Computed values

1. Mg2O4Pd (No. 74), substitutional Be impurity at the Mg site (BeMg) (6-fold site), site fraction 1/16: r2SCAN substitution energy E_sub 1.4 eV
2. Pd2Pt9Sb (No. 123), neutral Pd on the Pt site (PdPt) (site 4 of 4), 24-site supercell: rev-vdW-DF2 near-Fermi-level density of states (DOS, window half-width ≈ 0.4 eV) 1.203 states/eV per atom
3. Pb2CdS3 (Imm2): PET-MAD-S 1.6 (machine-learned potential) E_f -0.7 eV/atom
4. La2Cu3Ge (Fmmm), neutral Ge vacancy, 36-atom cell, from the pure elements: LDA (remark: doubtful: it includes the strain energy of another functional's geometry) defect formation energy 2.3 eV
5. W3Mo4 (I4/mmm), neutral W vacancy (next to 8 Mo), 35-atom cell, W-rich: PBEsol defect formation energy 3.1 eV
6. BGa4NP4(010) slab (No. 8), film thickness 3.6 Å: r2SCAN conduction band minimum below the vacuum level 3.6 eV
7. C3Si7 (No. 8), substitutional Al impurity at the Si site (AlSi) (site 4 of 7), site fraction 1/21: PBEsol near-Fermi-level density of states (DOS, window half-width ≈ 0.4 eV) 0.128 states/eV per atom
8. P2Ru2Yb (No. 139), neutral P on the Ru site (PRu), 25 atoms per supercell, pure elements as reference: HSE06 (remark: doubtful: it includes the strain energy of another functional's geometry) defect formation energy 3.8 eV
9. Ca3MgO4 (No. 47), substitutional Li impurity at the Mg site (LiMg), site fraction 1/4: r2SCAN substitution energy E_sub 3.4 eV
10. AuInNi3 (No. 12): PBEsol volume 14 Å³/atom
11. Cr4HfZr (No. 216): LDA near-Fermi-level density of states (DOS, window half-width ≈ 0.4 eV) 0.802 states/eV per atom
12. Ca3MgSr (No. 221), substitutional Li impurity at the Mg site (LiMg), site fraction 1/6: r2SCAN substitution energy E_sub 0.2 eV
13. Ni3SbSn2(110) slab (No. 63), film thickness 17.7 Å: HSE06 near-Fermi-level density of states (DOS, window half-width ≈ 0.2 eV) 0.392 states/eV per atom
14. Ca8N4P(001) slab (No. 216), film thickness 15.7 Å: vdW-DF-C09 (remark: doubtful: it includes the strain energy of another functional's geometry) surface energy σ 0.7 J/m^2
15. Al2FeMn (No. 123), substitutional Pt impurity at the Fe site (PtFe), site fraction 1/8: PBEsol+DMFT (remark: doubtful: the result may owe much to the strain of another method's geometry) maximum long-time d-shell magnetic moment in the paramagnetic phase 2.898 μ_B, largest instantaneous d-shell moment m_inst 3.188 μ_B
16. Au4Y2Zn5 (No. 69), neutral Au on the Zn site (AuZn) (site 3 of 3), 33-site supercell: r2SCAN mean outward NN displacement Δr around the defect 0.087 Å, largest host-atom relaxation distance 0.140 Å
17. AgAu4Bi2In3 (No. 156), substitutional Mg impurity at the Bi site (MgBi) (11-fold site), site fraction 1/6: PBEsol substitution energy E_sub -0.8 eV
18. AlAs3In2 (No. 186): HSE06 calculated maximum bandgap in the neighbourhood of the Fermi energy 1.008 eV, calculated occupied-unoccupied gap 1.008 eV
19. Nb9S8Se (No. 160), well-separated dopants: PBEsol near-Fermi-level density of states (DOS, window half-width ≈ 0.4 eV) 0.589 states/eV per atom, defect pairing energy (negative when pairing is favourable) -0.051 eV
20. PbSnS2 (C2/m), (010) surface, 4.1 Å film: HISS+SOC conduction band minimum below the vacuum level 3.4 eV
21. CdGeNa2O4 (No. 82): PBEsol average electron effective mass 0.35 m₀
22. Cd6S7Zn (No. 119), neutral Zn on the Cd site (ZnCd) (site 1 of 3), 28-site supercell: DD-r2SCANH calculated maximum bandgap in the neighbourhood of the Fermi energy 2.707 eV, calculated occupied-unoccupied gap 2.707 eV
23. zinc telluride, substitutional Re impurity at the Zn site (ReZn), site fraction 1/16: r2SCAN net spin magnetisation per cell 1 μ_B, highest spin magnetic moment among all atomic sites 0.604 μ_B
24. Al2Ga2N3P (No. 160): PBEsol near-Fermi-level density of states (DOS, window half-width ≈ 0.4 eV) 0.102 states/eV per atom